Ni4GeSi3 in R3, +1.2% uniaxial strain along [1-100] by MACE-MPA-0 (machine-learned potential) => mean atomic volume 11.7 Å³ per atom
AgIn3As2Se2 in P-4m2, tetragonal by PBEsol (remark: without LO-TO splitting) => maximum zone-center phonon frequency (no LO-TO splitting) 220 1/cm
HfMoO5 in Pm, -3% uniaxial strain along [100] by PET-OMAD-S+D3(BJ) (machine-learned potential) => energy relative to the unstrained structure 5.681 meV per atom, uniaxial normal stress (compression negative) -4.689 GPa
WSe2 in Pa-3, cubic by rev-vdW-DF2 => D_calc 9.473 g/cm³, average nearest-neighbor distance ⟨d_NN⟩ 2.552 Å, unit-cell parameter a 6.211 Å, minimum nearest-neighbour distance for W 2.552 Å [observed: WSe2 (P63/mmc): density = 9.2 g/cm³]